First-principles data

formula, space group, method, remark, magnetization M [μB/atom]
orthorhombic PtSn3O8, Pmn2_1, r²SCAN+rVV10, -, 0.00
tetragonal Fe4AlSi3, P4/mmm, DFT (r2SCAN), -, 0.00
orthorhombic W3Se5S, Cmc2_1, HSE06+D3, -, 0.00
rhombohedral Ge2O3, R-3, DFT (r2SCAN), -, 0.00
alpha-NaFeO2-type KBiS2, -, r²SCAN+rVV10, -, 0.00
monoclinic GdYBi22Cu8O48, C2, r²SCAN+U, the magnetic order is undecided, 0.09
orthorhombic Li7Zn4GaN6, C222, DFT (r2SCAN), -, 0.00
orthorhombic Co6GeSi, Pmmn, DFT (r2SCAN), -, 1.07
monoclinic GaZr3Sn3NbTe4, C2, DFT (r2SCAN), -, 0.00
hexagonal La3CuSiS7, P6_3, hybrid DFT (HSE06), -, 0.00
Mg2IrGe, P63/mmc, DFT (r2SCAN), -, 0.00
tetragonal InAlP2, P-4m2, hybrid DFT (HSE06), -, 0.00
monoclinic Cu3Al10Se17, C2, DFT (r2SCAN), the magnetic order is undecided, 0.03
tetragonal Ag2BeSnSe4, I-4, r²SCAN+rVV10, -, 0.00
Ca9Nb2O9, I4/mmm, DFT (r2SCAN), -, 0.00
orthorhombic Ti4SiB7, Pmmm, DFT (r2SCAN), the magnetic order is undecided, 0.00